Computed values

Calculations on an O atom (bonded to 3 In, 1 Ga and 1 Zn at 1.94 to 2.43 Å) in am-InGaZnO₄ (defect-free, quenched sample 6) with r2SCAN (remark: such values missed their lab check; a learned potential made the glass) yield an oxygen-17 quadrupolar coupling C_Q of 1.03 MHz and a η (EFG) of 0.26.